At the PET-OMat-S (machine-learned potential) level, ordered Ta₂.₅Nb₁.₅N₃ (space group C2/m, no. 12) shows a shear modulus (Hill average) of 143.8 GPa, a Young's modulus (Hill average) of 369.4 GPa, a Poisson's ratio (Hill average) of 0.284, a longitudinal speed of sound in a polycrystal of 6.190 km/s, a transverse speed of sound in a polycrystal of 3.397 km/s and an elastic Debye temperature of 491.6 K.
According to MACE-MPA-0 (machine-learned potential), Ce₂CuRh₅B₂ (space group I4/mmm, no. 139) has a shear modulus (Hill average) of 48.03 GPa, a Young's modulus (Hill average) of 131.9 GPa, an elastic constant C11 of 254.2 GPa, an elastic constant C12 of 161.7 GPa, an elastic constant C13 of 113.9 GPa and an elastic constant C33 of 279.2 GPa.
At the PET-MAD-S 1.6 (machine-learned potential) level, Al₇P₂N₃Sb₂ (space group Cm, no. 8) shows a shear modulus (Hill average) of 54.62 GPa, a Young's modulus (Hill average) of 139.0 GPa, a Poisson's ratio (Hill average) of 0.273, a longitudinal speed of sound in a polycrystal of 6.822 km/s, a transverse speed of sound in a polycrystal of 3.815 km/s and an elastic Debye temperature of 492.2 K.
According to MACE-MPA-0 (machine-learned potential), LaCu7O12 (space group Im-3) has a shear modulus (Hill average) of 59.75 GPa, a Young's modulus (Hill average) of 160.1 GPa, an elastic constant C11 of 238.7 GPa, an elastic constant C12 of 130.9 GPa, an elastic constant C44 of 63.98 GPa and a Poisson's ratio (Hill average) of 0.340.
At the MACE-MPA-0 (machine-learned potential) level, TiMo2 (space group Fd-3m) shows a shear modulus (Hill average) of 72.16 GPa, a Young's modulus (Hill average) of 193.9 GPa, an elastic constant C11 of 278.4 GPa, an elastic constant C12 of 171.6 GPa, an elastic constant C44 of 88.28 GPa and a Poisson's ratio (Hill average) of 0.344.
According to MACE-MPA-0 (machine-learned potential), La₄TiAsTe₂ (space group P2/m, no. 10) has a shear modulus (Hill average) of 20.82 GPa, a Young's modulus (Hill average) of 53.89 GPa, a Poisson's ratio (Hill average) of 0.294, a longitudinal speed of sound in a polycrystal of 3.465 km/s, a transverse speed of sound in a polycrystal of 1.871 km/s and an elastic Debye temperature of 194.7 K.
According to SevenNet-l3i5 (machine-learned potential), CsBH2F2 (space group P-4m2) (Pmm2 order with 67% unlike pairs) has a shear modulus (Hill average) of 4.20 GPa, a Young's modulus (Hill average) of 10.75 GPa, a highest zone-centre vibration of the computed cell of 2142 cm⁻¹, an energy relative to the Imm2 order of 2.694 meV/atom, a Poisson's ratio (Hill average) of 0.279 and a longitudinal speed of sound in a polycrystal of 2.289 km/s.
At the MACE-MPA-0 (machine-learned potential) level, CaAg6Sb2 (space group P4/mmm) shows a shear modulus (Hill average) of 8.25 GPa, a Young's modulus (Hill average) of 23.59 GPa, an elastic constant C11 of 74.22 GPa, an elastic constant C12 of 34.08 GPa, an elastic constant C13 of 56.53 GPa and an elastic constant C33 of 82.77 GPa.
According to SevenNet-0 (machine-learned potential), YSn2 (space group P6/mmm) (remark: doubtful: it relaxed to a cell whose proportions differ from the given one's by over 8%) has a shear modulus (Hill average) of 10.66 GPa, a Young's modulus (Hill average) of 29.82 GPa, an elastic constant C11 of 82.47 GPa, an elastic constant C12 of 74.65 GPa, an elastic constant C13 of 18.65 GPa and an elastic constant C33 of 70.63 GPa.
At the PET-OMat-S (machine-learned potential) level, Pb₄GeS₂Se₃ (space group R-3m, no. 166) shows a shear modulus (Hill average) of 26.02 GPa, a Young's modulus (Hill average) of 66.04 GPa, an elastic constant C11 of 78.97 GPa, an elastic constant C12 of 24.10 GPa, an elastic constant C13 of 38.03 GPa and an elastic constant C33 of 71.47 GPa.
According to MACE-MPA-0 (machine-learned potential), Sc₄Pd₃Au (space group Pm, no. 6) has a shear modulus (Hill average) of 26.87 GPa, a Young's modulus (Hill average) of 73.07 GPa, a Poisson's ratio (Hill average) of 0.359, a longitudinal speed of sound in a polycrystal of 4.067 km/s, a transverse speed of sound in a polycrystal of 1.905 km/s and an elastic Debye temperature of 237.2 K.
According to MACE-MPA-0 (machine-learned potential), SiGe₅ (space group P2₁/m, no. 11) has a shear modulus (Hill average) of 43.66 GPa, a Young's modulus (Hill average) of 109.9 GPa, a Poisson's ratio (Hill average) of 0.259, a Vickers hardness (empirical estimate) of 6.592 GPa, a longitudinal speed of sound in a polycrystal of 5.311 km/s and a transverse speed of sound in a polycrystal of 3.029 km/s.
According to PET-OMAD-S (machine-learned potential), ZnAl2Te4 (space group P-42m) has a shear modulus (Hill average) of 20.51 GPa, a Young's modulus (Hill average) of 51.71 GPa, an elastic constant C11 of 53.62 GPa, an elastic constant C12 of 31.32 GPa, an elastic constant C13 of 25.41 GPa and an elastic constant C33 of 52.74 GPa.
According to PET-MAD-S 1.6 (machine-learned potential), W₂Ru₄IrPt (space group P1, no. 1) has a shear modulus (Hill average) of 151.2 GPa, a Young's modulus (Hill average) of 382.3 GPa, a highest zone-centre vibration of the computed cell of 250.0 cm⁻¹, an energy relative to the Amm2 order of -0.413 meV/atom, a Poisson's ratio (Hill average) of 0.264 and a longitudinal speed of sound in a polycrystal of 5.284 km/s.
At the SevenNet-l3i5 (machine-learned potential) level, La₃Cu₄Al₄ (space group I-43m, no. 217) shows a shear modulus (Hill average) of 22.35 GPa, a Young's modulus (Hill average) of 60.70 GPa, an elastic constant C11 of 99.98 GPa, an elastic constant C12 of 56.68 GPa, an elastic constant C44 of 22.83 GPa and a Poisson's ratio (Hill average) of 0.358.
According to PBEsol, Cs₂PtIClBr₂ (space group Pm, no. 6) has a shear modulus (Hill average) of 5.74 GPa, a Young's modulus (Hill average) of 14.32 GPa, a Poisson's ratio (Hill average) of 0.247, a longitudinal speed of sound in a polycrystal of 1.935 km/s and a transverse speed of sound in a polycrystal of 1.121 km/s.
According to SevenNet-l3i5 (machine-learned potential), Fe₅PtPd₃Ni (space group P4mm, no. 99) has a shear modulus (Hill average) of 48.86 GPa, a Young's modulus (Hill average) of 130.4 GPa, an elastic constant C11 of 184.4 GPa, an elastic constant C12 of 62.27 GPa, an elastic constant C13 of 129.4 GPa and an elastic constant C33 of 251.0 GPa.
At the MACE-MPA-0 (machine-learned potential) level, Pd₇Cu₂ (space group C2/m, no. 12) shows a shear modulus (Hill average) of 49.23 GPa, a Young's modulus (Hill average) of 132.6 GPa, a Poisson's ratio (Hill average) of 0.347, a longitudinal speed of sound in a polycrystal of 4.393 km/s, a transverse speed of sound in a polycrystal of 2.127 km/s and an elastic Debye temperature of 290.0 K.
According to PET-MAD-S 1.6 (machine-learned potential), CdSn₄Te₅ (space group I4/mmm, no. 139) has a shear modulus (Hill average) of 20.30 GPa, a Young's modulus (Hill average) of 51.89 GPa, an elastic constant C11 of 63.27 GPa, an elastic constant C12 of 36.68 GPa, an elastic constant C13 of 13.68 GPa and an elastic constant C33 of 95.99 GPa.
According to PET-OMat-S (machine-learned potential), B₂Al₃As₄Sb (space group Imm2, no. 44) has a shear modulus (Hill average) of 45.63 GPa, a Young's modulus (Hill average) of 114.6 GPa, a Poisson's ratio (Hill average) of 0.256, a Vickers hardness (empirical estimate) of 6.890 GPa, a longitudinal speed of sound in a polycrystal of 5.740 km/s and a transverse speed of sound in a polycrystal of 3.288 km/s.
According to MACE-MPA-0 (machine-learned potential), Hf₃Zr₃GaBi₂ (space group P-62m, no. 189) has a shear modulus (Hill average) of 53.44 GPa, a Young's modulus (Hill average) of 136.9 GPa, an elastic constant C11 of 174.2 GPa, an elastic constant C12 of 82.59 GPa, an elastic constant C13 of 73.87 GPa and an elastic constant C33 of 136.1 GPa.
According to SevenNet-l3i5 (machine-learned potential), Zr₂PdSi₂ (space group P4/mbm, no. 127) has a shear modulus (Hill average) of 62.97 GPa, a Young's modulus (Hill average) of 164.1 GPa, an elastic constant C11 of 195.8 GPa, an elastic constant C12 of 108.6 GPa, an elastic constant C13 of 109.0 GPa and an elastic constant C33 of 206.4 GPa.
According to SevenNet-l3i5+D3(BJ) (machine-learned potential), Br (space group P2₁/c, no. 14) (remark: doubtful: it relaxed to a cell whose proportions differ from the given one's by over 8%) has a shear modulus (Hill average) of 6.30 GPa, a Young's modulus (Hill average) of 16.66 GPa and a Poisson's ratio (Hill average) of 0.322.
At the PBEsol level, LiTlO (space group Pmmn, no. 59) shows a shear modulus (Hill average) of 12.42 GPa, a Young's modulus (Hill average) of 33.13 GPa, a Poisson's ratio (Hill average) of 0.333, a longitudinal speed of sound in a polycrystal of 2.531 km/s and a transverse speed of sound in a polycrystal of 1.265 km/s.